| Compound | Space group | System | Functional | Remark | Result |
|---|---|---|---|---|---|
| BeHg4Te5 | Cm | - | r2SCAN meta-GGA | - | lattice constant a 7.808 Å; cell length b 4.539 Å; length of lattice vector c 18.80 Å; density 7.294 g/cm3; mean nearest-neighbour distance 2.720 Å; average distance from Hg to its 4 nearest neighbors 2.822 Å |
| RhGaSe3 | P21/m | sheet, 2 layers | TASK | - | ionization potential (IP) 5.66 eV |
| Ta4Pt2CoNiCu4Al4 | I-42m | - | HSE06 hybrid DFT | - | volume per atom 14.2 Å3/atom |
| MoSi3C4 | P1 | neutral vacancy on the carbon sublattice (site 2 of 4), 32-atom supercell, referenced to the pure elements | HSE06 hybrid DFT | doubtful: it includes the strain energy of another functional's geometry | formation enthalpy 1.31 eV |
| Cu2ZnSnSSe3 | P1 | lead on the tin site, sublattice concentration 1/4 | DFT (PBEsol) | - | substitution energy E_sub 0.64 eV |
| chalcopyrite CuGaS2 | I-42d | iron on the copper site, sublattice concentration 1/8 | DFT (PBEsol) | - | total spin moment per cell 3 μB; maximum local spin moment 2.444 μB |
| La2Ni3Si2 | - | slab model of the (001) surface, about 12 Å thick, orientation given in the ordered crystal's axes, with copper in place of the outermost nickel | r2SCAN meta-GGA | - | work function Φ 3.66 eV |
| Cu4Zn3Al2 | P-3m1 | - | PET-OMat-S (machine-learned potential) | - | Hill-averaged shear modulus GH 26.13 GPa; isotropic Young's modulus in the Voigt–Reuss–Hill (VRH) scheme 72.75 GPa; C11 195.5 GPa; C12 86.98 GPa; C13 60.65 GPa; C33 206.3 GPa |
| Mg2Zn4Se3Te3 | Cm | iodine on the tellurium site (next to 4 Zn), sublattice concentration 1/9 | DFT-LDA | doubtful: it includes the strain energy of another functional's geometry | substitution energy E_sub 0.75 eV |
| TiVO4 | I41md | (110) surface, 11.4 Å film | r2SCAN+D3(BJ) | - | ionization potential (IP) 5.84 eV |
| AgHg2BSe4 | I-4 | (100) surface, 11.5 Å film | DFT (PBEsol) | - | ionization potential (IP) 5.42 eV |
| AgCuGa4 | P4/mmm | magnesium on the silver site, sublattice concentration 1/4 | HSE06 hybrid DFT | doubtful: it includes the strain energy of another functional's geometry | substitution energy E_sub 0.27 eV |
| Cu2GeS3 (100) | Imm2 | 3.7-Å-thick slab | DFT (PBEsol) | - | ionization potential (IP) 4.95 eV |
| Ca3Pt4Ga2 | C2/m | (010) surface, 8.5 Å film | DFT (PBEsol) | - | N(E) within ~0.2 eV of EF 0.512 states/eV per atom |
| Fe3Nb3SO11 | P1 | close dopant pair | DFT (PBEsol) | not the ground state | lattice constant a 7.669 Å; cell length b 8.125 Å; length of lattice vector c 8.723 Å; minimum S–S separation 2.084 Å |
| Pb6Se5 | C2/m | - | SOGGA | - | N(E) within ~0.4 eV of EF 0.223 states/eV per atom |
| Y6MnSn2 (10-10) | P-62m | 14.0-Å-thick slab | DFT (PBEsol) | - | work function Φ 3.19 eV |
| Ag2CuSn | Pmmn | - | PET-OMat-S (machine-learned potential) | - | wavenumber of the lowest-lying optical phonon at the Brillouin zone centre (negative if imaginary) 16.98 1/cm |
| TaNi | P63/mmc | Pd substituting for Ni, 1 in 18 | DFT (PBEsol) | - | N(E) within ~0.4 eV of EF 1.082 states/eV per atom |
| NbV2Mo (110) | P4/mmm | 4.3-Å-thick slab | r2SCAN+SOC | - | surface energy 2.59 J/m² |
| KBaVF6 | P3m1 | - | PBE0 | doubtful | theoretical widest DOS gap near the Fermi level EF 4.450 eV |
| ordered AgInS1.5Te0.5 | C2 | phosphorus on the sulfur site (site 2 of 2), sublattice concentration 1/12 | HISS | - | theoretical widest DOS gap near the Fermi level EF 1.156 eV; theoretical gap between the highest occupied and lowest unoccupied levels 1.156 eV; total spin moment per cell 1 μB; maximum local spin moment 0.408 μB |
| Cu3Al4 | R-3m | tin on the aluminum site (next to 6 Al and 6 Cu), doped with 6.25% tin | DFT-LDA | - | N(E) within ~0.4 eV of EF 0.317 states/eV per atom |
| Co3Rh5Zn4B4 | P1 | - | r2SCAN meta-GGA | - | theoretical bandgap 0.00 eV |
| RhNbO4 (001) | P2/c | 12.8-Å-thick slab | MACE-MPA-0 (machine-learned potential) | - | surface energy 0.99 J/m² |
| LiCuAlGaSe4 | I-4 | - | r2SCAN meta-GGA | - | formation enthalpy -0.89 eV per atom |
| Y3Zn2Ga4 | C2/m | - | r2SCAN meta-GGA | - | lattice constant a 10.62 Å; cell length b 4.311 Å; length of lattice vector c 8.359 Å |
| Nb4SnC2P | P-6m2 | (11-20) surface, 6.5 Å film | r2SCAN meta-GGA | - | theoretical bandgap 0.00 eV |
| HfNiP | Pnma | - | PBEsol+DMFT | - | largest lasting magnetic moment of any d shell in the paramagnetic regime 0.015 μB; instantaneous d-shell moment (maximum over sites) 0.988 μB |
| vacancy-ordered double perovskite Cs2TeCl6 (111) | Fm-3m | 18.1-Å-thick slab | PBE0@PBE | - | theoretical min. direct gap 4.272 eV |
| Al2PAs | R-3m | (11-20) surface, 5.4 Å film | r2SCAN+D4 | - | surface energy 1.09 J/m² |
| Ag4TiTe4 | I-42m | antimony on the titanium site, sublattice concentration 1/4 | DFT (PBEsol) | - | substitution energy E_sub 2.96 eV |